Calculated properties

crystal  system  theory  remark  lg of the substrate-to-substrate uptake rate ratio, Cu(111) divided by SiO2, T = 150 °C  lg of the substrate-to-substrate uptake rate ratio, Cu(111) divided by SiO2, T = 250 °C  lg of the substrate-to-substrate uptake rate ratio, Cu(111) divided by SiO2, T = 350 °C
clean Cu(111) surface versus an a-SiO2 surface with 4.1 OH groups per nm²  initial uptake of (cyclopentadienyl)tris(dimethylamido)hafnium after the inhibitor 2,2,6,6-tetramethyl-3,5-heptanedione (enol) (100 Pa; a full layer wherever it stays), at 10 Pa precursor  transition-state theory on rev-vdW-DF2//r2SCAN+rVV10 (no better than guessing on published processes)  this method missed its lab check on sticking probabilities; first steps on ideal surfaces, not a film's selectivity; one patch of a glass that a learned potential made; the slab has a lower form; this approach missed its lab check on selectivity; uptake on Cu(111) is rough; uptake on SiO2 may be too low  -1.6  -2.5  -3.1